DFT results

crystal & symmetry & case & functional & remark & result \\
\hline
diamond-cubic Ge & - & bismuth–aluminum complex (BiGe–AlGe), at the measured lattice, charge 0, C3v symmetry, atom: the defect's Al, with 3 Ge and 1 Bi as neighbours & r2SCAN & - & maximum eigenvalue of the atom's 3×3 on-site Hessian block (all other atoms frozen) 12.5 eV/Å²; intermediate principal value of the onsite force-constant tensor Φ$_{ii}$ (all other atoms clamped) 12.5 eV/Å²; on-site force constant along the softest direction (all other atoms fixed) 8.59 eV/Å² \\
4H-SiC & - & carbon–aluminum complex ($\mathrm{C_{i}}$–$\mathrm{Al_{Si}}$), 4H polytype, charge +3, Cs symmetry, atom: the defect's C, with 2 C and 1 Al as neighbours & r2SCAN & further local modes may be missing & maximum eigenvalue of the atom's 3×3 on-site Hessian block (all other atoms frozen) 84.0 eV/Å²; intermediate principal value of the onsite force-constant tensor Φ$_{ii}$ (all other atoms clamped) 14.7 eV/Å²; on-site force constant along the softest direction (all other atoms fixed) 10.0 eV/Å² \\
HfO$_{2}$ (hafnium oxide) & Pca2$_{1}$ & carbon–carbon complex (CO–CO), charge -1, at a 4-fold site of O, C1 symmetry, atom: one of the defect's two C, with 1 C and 4 Hf as neighbours & r2SCAN & - & maximum eigenvalue of the atom's 3×3 on-site Hessian block (all other atoms frozen) 29.9 eV/Å²; intermediate principal value of the onsite force-constant tensor Φ$_{ii}$ (all other atoms clamped) 26.3 eV/Å²; on-site force constant along the softest direction (all other atoms fixed) 8.35 eV/Å² \\
wurtzite GaN & P6$_{3}$mc & manganese–boron complex (MnGa–BGa), charge +1, C1 symmetry, atom: the defect's B, with 4 N as neighbours & r2SCAN & - & maximum eigenvalue of the atom's 3×3 on-site Hessian block (all other atoms frozen) 16.6 eV/Å²; intermediate principal value of the onsite force-constant tensor Φ$_{ii}$ (all other atoms clamped) 15.8 eV/Å²; on-site force constant along the softest direction (all other atoms fixed) 15.1 eV/Å² \\
wurtzite AlN & P6$_{3}$mc & yttrium–oxygen complex (YAl–ON), charge -1, C1 but nearly Cs symmetry, atom: the defect's O, with 3 Al and 1 Y as neighbours & r2SCAN & - & maximum eigenvalue of the atom's 3×3 on-site Hessian block (all other atoms frozen) 33.3 eV/Å²; intermediate principal value of the onsite force-constant tensor Φ$_{ii}$ (all other atoms clamped) 18.0 eV/Å²; on-site force constant along the softest direction (all other atoms fixed) 13.2 eV/Å² \\
β-Ga$_{2}$O$_{3}$ & C2/m & gallium–carbon complex ($\mathrm{Ga_{i}}$–$\mathrm{C_{O}}$), charge +3, at a 3-fold site of O, C1 symmetry, atom: the defect's C, with 1 O and 3 Ga as neighbours & r2SCAN & - & maximum eigenvalue of the atom's 3×3 on-site Hessian block (all other atoms frozen) 31.2 eV/Å²; intermediate principal value of the onsite force-constant tensor Φ$_{ii}$ (all other atoms clamped) 22.1 eV/Å²; on-site force constant along the softest direction (all other atoms fixed) 18.7 eV/Å² \\
wurtzite ZnO & - & vacancy–sulfur complex (VO–SO), charge 0, Cs symmetry, atom: the defect's S, with 4 Zn as neighbours & r2SCAN & - & maximum eigenvalue of the atom's 3×3 on-site Hessian block (all other atoms frozen) 13.0 eV/Å²; intermediate principal value of the onsite force-constant tensor Φ$_{ii}$ (all other atoms clamped) 12.6 eV/Å²; on-site force constant along the softest direction (all other atoms fixed) 12.3 eV/Å² \\
diamond cubic Si & Fd$\bar{3}$m & lithium–platinum complex ($\mathrm{Li_{i}}$–$\mathrm{Pt_{Si}}$), charge +1, C3v symmetry, atom: the defect's Li, with 9 Si and 1 Pt as neighbours & r2SCAN & the ground state's spin is unsure & maximum eigenvalue of the atom's 3×3 on-site Hessian block (all other atoms frozen) 4.79 eV/Å²; intermediate principal value of the onsite force-constant tensor Φ$_{ii}$ (all other atoms clamped) 4.37 eV/Å²; on-site force constant along the softest direction (all other atoms fixed) 4.35 eV/Å² \\
alpha-Al2O3 & R-3c & Ga on Al's site next to Si on Al's site, charge +1, C1 symmetry, atom: the defect's Si, with 6 O as neighbours & r2SCAN & - & maximum eigenvalue of the atom's 3×3 on-site Hessian block (all other atoms frozen) 29.6 eV/Å²; intermediate principal value of the onsite force-constant tensor Φ$_{ii}$ (all other atoms clamped) 28.4 eV/Å²; on-site force constant along the softest direction (all other atoms fixed) 26.2 eV/Å² \\
2H-WSe$_{2}$ & - & vacancy–oxygen complex (VW–OSe), 2H polytype, at the measured lattice, charge -1, Cs symmetry, atom: the defect's O, with 2 W as neighbours & r2SCAN & the ground state's spin is unsure & maximum eigenvalue of the atom's 3×3 on-site Hessian block (all other atoms frozen) 20.2 eV/Å²; intermediate principal value of the onsite force-constant tensor Φ$_{ii}$ (all other atoms clamped) 12.2 eV/Å²; on-site force constant along the softest direction (all other atoms fixed) 5.29 eV/Å² \\
monoclinic ZrO$_{2}$ & - & nitrogen–nitrogen complex (NO–NO), charge +1, at a 3-fold site of O, C1 symmetry, atom: the other of the defect's two N, with 1 N and 2 Zr as neighbours & r2SCAN & - & maximum eigenvalue of the atom's 3×3 on-site Hessian block (all other atoms frozen) 37.0 eV/Å²; intermediate principal value of the onsite force-constant tensor Φ$_{ii}$ (all other atoms clamped) 16.3 eV/Å²; on-site force constant along the softest direction (all other atoms fixed) 5.43 eV/Å² \\
2H-MoS2 & P63/mmc & C on S's site next to C on S's site, 2H polytype, at the measured lattice, charge -2, D3h symmetry, atom: the other of the defect's two C, with 1 C and 3 Mo as neighbours & r2SCAN & - & maximum eigenvalue of the atom's 3×3 on-site Hessian block (all other atoms frozen) 20.3 eV/Å²; intermediate principal value of the onsite force-constant tensor Φ$_{ii}$ (all other atoms clamped) 20.1 eV/Å²; on-site force constant along the softest direction (all other atoms fixed) 14.5 eV/Å² \\
zinc-blende GaAs & - & gallium–carbon complex (GaAs–CAs), charge -1, Cs symmetry, atom: the defect's C, with 4 Ga as neighbours & r2SCAN & the structure may be metastable in r2SCAN; a nearby empty level may soften the modes too much; may depend on the cell's size and k-points & maximum eigenvalue of the atom's 3×3 on-site Hessian block (all other atoms frozen) 14.3 eV/Å²; intermediate principal value of the onsite force-constant tensor Φ$_{ii}$ (all other atoms clamped) 13.2 eV/Å²; on-site force constant along the softest direction (all other atoms fixed) 12.9 eV/Å² \\
zinc-blende ZnS & F$\bar{4}$3m & hydrogen–chlorine complex ($\mathrm{H_{i}}$–$\mathrm{Cl_{S}}$), charge 0, C2v symmetry, atom: the defect's H, with 2 Zn as neighbours & r2SCAN & - & maximum eigenvalue of the atom's 3×3 on-site Hessian block (all other atoms frozen) 9.88 eV/Å²; intermediate principal value of the onsite force-constant tensor Φ$_{ii}$ (all other atoms clamped) 2.80 eV/Å²; on-site force constant along the softest direction (all other atoms fixed) 1.77 eV/Å²; decrease in harmonic zero-point energy on replacing hydrogen with deuterium 57 meV \\
Si2N2O & Cmc21 & F on O's site next to a vacancy of Si, charge -2, C1 symmetry, atom: the defect's F, with 1 Si as neighbours & r2SCAN & - & maximum eigenvalue of the atom's 3×3 on-site Hessian block (all other atoms frozen) 36.3 eV/Å²; intermediate principal value of the onsite force-constant tensor Φ$_{ii}$ (all other atoms clamped) 3.73 eV/Å²; on-site force constant along the softest direction (all other atoms fixed) 2.71 eV/Å² \\
cubic Y$_{2}$O$_{3}$ & Ia$\bar{3}$ & oxygen–aluminum complex ($\mathrm{O_{i}}$–$\mathrm{Al_{Y}}$), charge -2, C1 symmetry, atom: the defect's Al, with 4 O as neighbours & r2SCAN & - & maximum eigenvalue of the atom's 3×3 on-site Hessian block (all other atoms frozen) 25.3 eV/Å²; intermediate principal value of the onsite force-constant tensor Φ$_{ii}$ (all other atoms clamped) 24.7 eV/Å²; on-site force constant along the softest direction (all other atoms fixed) 23.0 eV/Å² \\
HfSiO4 & I41/amd & F on O's site next to P on Si's site, charge -4, C1 symmetry, atom: the defect's F, with 2 Hf and 4 O as neighbours & r2SCAN & - & maximum eigenvalue of the atom's 3×3 on-site Hessian block (all other atoms frozen) 13.6 eV/Å²; intermediate principal value of the onsite force-constant tensor Φ$_{ii}$ (all other atoms clamped) 10.4 eV/Å²; on-site force constant along the softest direction (all other atoms fixed) 5.40 eV/Å² \\
wurtzite BeO & - & hydrogen–vacancy complex ($\mathrm{H_{i}}$–$\mathrm{V_{Be}}$), charge 0, C1 symmetry, atom: the defect's H, with 1 O as neighbours & r2SCAN & a nearby empty level may soften the modes too much & maximum eigenvalue of the atom's 3×3 on-site Hessian block (all other atoms frozen) 39.5 eV/Å²; intermediate principal value of the onsite force-constant tensor Φ$_{ii}$ (all other atoms clamped) 3.74 eV/Å²; on-site force constant along the softest direction (all other atoms fixed) 2.45 eV/Å² \\
cubic AlAs & - & hydrogen–oxygen complex ($\mathrm{H_{i}}$–$\mathrm{O_{As}}$), charge +2, Cs symmetry, atom: the defect's H, with 1 O as neighbours & r2SCAN & - & maximum eigenvalue of the atom's 3×3 on-site Hessian block (all other atoms frozen) 42.6 eV/Å²; intermediate principal value of the onsite force-constant tensor Φ$_{ii}$ (all other atoms clamped) 4.11 eV/Å²; on-site force constant along the softest direction (all other atoms fixed) 0.97 eV/Å²; decrease in harmonic zero-point energy on replacing hydrogen with deuterium 87 meV \\
zinc-blende InP & F-43m & Be on In's site next to Si on In's site, charge 0, Cs symmetry, atom: the defect's Be, with 4 P as neighbours & r2SCAN & further local modes may be missing; the cell may be too small & maximum eigenvalue of the atom's 3×3 on-site Hessian block (all other atoms frozen) 6.52 eV/Å²; intermediate principal value of the onsite force-constant tensor Φ$_{ii}$ (all other atoms clamped) 5.57 eV/Å²; on-site force constant along the softest direction (all other atoms fixed) 3.56 eV/Å² \\
cubic Sc$_{2}$O$_{3}$ & Ia$\bar{3}$ & hydrogen–vacancy complex ($\mathrm{H_{i}}$–$\mathrm{V_{Sc}}$), charge 0, C1 symmetry, atom: the defect's O, with 1 O and 3 Sc as neighbours & r2SCAN & - & maximum eigenvalue of the atom's 3×3 on-site Hessian block (all other atoms frozen) 22.2 eV/Å²; intermediate principal value of the onsite force-constant tensor Φ$_{ii}$ (all other atoms clamped) 11.7 eV/Å²; on-site force constant along the softest direction (all other atoms fixed) 4.87 eV/Å² \\
hexagonal BN & - & oxygen–oxygen complex (ON–ON), at the measured lattice, charge 0, C1 symmetry, atom: the defect's O with the shorter distance to its nearest B, with 2 B as neighbours & r2SCAN & - & maximum eigenvalue of the atom's 3×3 on-site Hessian block (all other atoms frozen) 46.5 eV/Å²; intermediate principal value of the onsite force-constant tensor Φ$_{ii}$ (all other atoms clamped) 24.4 eV/Å²; on-site force constant along the softest direction (all other atoms fixed) 10.4 eV/Å² \\
β-Si$_{3}$N$_{4}$ & P6$_{3}$/m & oxygen–phosphorus complex ($\mathrm{O_{i}}$–$\mathrm{P_{Si}}$), charge 0, Cs symmetry, atom: the defect's O, with 1 P, 9 N and 2 Si as neighbours & r2SCAN & - & maximum eigenvalue of the atom's 3×3 on-site Hessian block (all other atoms frozen) 57.4 eV/Å²; intermediate principal value of the onsite force-constant tensor Φ$_{ii}$ (all other atoms clamped) 10.3 eV/Å²; on-site force constant along the softest direction (all other atoms fixed) 5.15 eV/Å² \\
ordered Hf$_{0.5}$Zr$_{0.5}$O$_{2}$ & Pc & tantalum–nitrogen complex (TaHf–NO), polar orthorhombic phase, Hf and Zr in alternate (001) planes, charge +2, at a 3-fold site of O, C1 symmetry, atom: the defect's N, with 1 O, 1 Ta, 1 Hf and 1 Zr as neighbours & r2SCAN & - & maximum eigenvalue of the atom's 3×3 on-site Hessian block (all other atoms frozen) 24.2 eV/Å²; intermediate principal value of the onsite force-constant tensor Φ$_{ii}$ (all other atoms clamped) 14.1 eV/Å²; on-site force constant along the softest direction (all other atoms fixed) 9.93 eV/Å² \\